Simulation summary

| Formula | Case | Theory | Remark | Result |
|---|---|---|---|---|
| RuO3* → RuO2* + O* on Ru(0001) precovered with 7.9 CO/nm² | 1.02 nm² cell | rev-vdW-DF2 | this method missed its lab check on clean surfaces' barriers | activation barrier from the adsorbed reactant 0.02 eV; reverse activation barrier from the separately adsorbed products 0.97 eV; energy of the transition state less that on the clean surface, both relative to the gas 0.63 eV |
| the reaction AlH2Cl* → AlHCl* + H* on Ir(111) | - | r²SCAN+rVV10//rev-vdW-DF2 | the same calculation in rev-vdW-DF2 missed its lab check; a bond is so stretched that an adsorbate may be little more than its pieces | activation barrier from the adsorbed reactant 0.18 eV |
| the reaction SiH2Cl* → SiHCl* + H* on Mo(110) | - | r²SCAN+rVV10//rev-vdW-DF2 | the same calculation in rev-vdW-DF2 missed its lab check | activation barrier from the adsorbed reactant 0.12 eV |
| the reaction RhO(hfac)* → RhO* + hfac* on Rh(211) | hfac: hexafluoroacetylacetonate | optB88-vdW//rev-vdW-DF2 | the same calculation in rev-vdW-DF2 missed its lab check; the barrier may be too low, as DFT didn't follow the whole path; the saddle is mainly another motion than the bond's breaking | activation barrier from the adsorbed reactant 0.60 eV |
| TiF2(ads) → TiF(ads) + F(ads) on Si-terminated C54-phase TiSi2(111) | - | RPBE//rev-vdW-DF2 | - | activation barrier from the adsorbed reactant 0.34 eV |